| Compound | Space group | Case | Functional | Result |
|---|---|---|---|---|
| Y$_{2}$AlSi$_{2}$ | Immm | -1% biaxial strain in the (001) plane | r2SCAN | longest distance from Si to its first shell of neighbours 2.597 Å; strain normal to the (001) plane 0.587 % |
| In$_{4}$SiGeS$_{2}$Te$_{4}$ | Amm2 | - | PBEsol | longest distance from Si to its first shell of neighbours 2.313 Å |
| GeSiO$_{4}$ | Cmmm | +1.6% biaxial strain in the (010) plane | r2SCAN | longest distance from Si to its first shell of neighbours 1.826 Å; strain normal to the (010) plane -0.421 % |
| La2MnCoSi6 | Amm2 | - | r2SCAN | longest distance from Si to its first shell of neighbours 2.309 Å |
| Ba$_{2}$Rh$_{2}$Si$_{3}$Ge$_{3}$ | C2 | -1.5% uniaxial strain along [001] | r2SCAN | longest distance from Si to its first shell of neighbours 2.700 Å; mean transverse strain 0.447 % |
| CrB-type YSi | - | +1.6% uniaxial strain along [100] | r2SCAN | longest distance from Si to its first shell of neighbours 2.491 Å; mean transverse strain -0.375 % |
| PbSiGe$_{2}$ | C2/m | +1% uniaxial strain along [010] | r2SCAN | longest distance from Si to its first shell of neighbours 2.689 Å; mean transverse strain -0.251 % |
| Sn3SiGe4 | Pmm2 | - | r2SCAN | longest distance from Si to its first shell of neighbours 2.596 Å |